formula  space group  system  functional  work function [eV]
W2MoCrN4  Cm  (010) surface, 7.1 Å film  PBEsol  4.55
MoGeSi  I4mm  (110) surface plane, 11.5 Å thick film  LDA  4.60